DFT results

When ZnSnN2 (zinc tin nitride) [No. 187] is calculated with optB88-vdW, the density of states within about 0.2 eV of the Fermi level is 0.256 states/eV per atom and the mean Fermi velocity is 2.914 10⁵ m/s.